First-principles data

Task: estimate the DFT-HSE06 result for As on Si's site next to O on C's site in 4H-SiC (P63mc) (4H polytype, charge +2, spin 1/2, on the hexagonal site of C and the quasi-cubic site of Si, about Cs symmetry, nucleus: Si with 4 C at 1.87 to 1.89 Å, 2.98 Å from the atom with the most spin) (remark: the isotropic part lacks core polarization).
Answer: ²⁹Si A-tensor principal component of least magnitude -17.8 MHz, ²⁹Si principal hyperfine coupling constant (intermediate in magnitude) -18.7 MHz and ²⁹Si A-tensor eigenvalue of greatest magnitude -27.9 MHz